First-principles data

| Compound | Functional | Result |
|---|---|---|
| Cu Σ5(210) GB with C inserted into cavity 3 | r2SCAN | excess volume 0.511 Å; specific resistance 0.636 fΩ m² |
| a Σ5(310) grain boundary in Mo with C in hole 1 | r2SCAN (our DFT code, on a learned potential's structure, lead ang: 30, mesh ang: 28, transmission mesh ang: 130) | specific resistance 1.685 fΩ m² |
| Si<sub>0.5</sub>Ge<sub>0.5</sub>/amorphous Ti<sub>0.33</sub>(Si,Ge)0.67 interface (sample 4) with Se in place of Si at site 1 of layer 4 (neighboring atoms: 1 Ge and 3 Si) | r2SCAN (VASP, relaxed, k points: 4) | energy change on segregation from the bulk -0.36 eV; ΔΦ<sub>Bn</sub> -0.443 eV; dopant-induced volume change ΔV 6.99 Å^3 |
| Ir Σ5(210) GB with Si inserted into cavity 1 | r2SCAN (our DFT code, on a learned potential's structure, mesh ang: 32) | average segregation energy per defect -1.53 eV |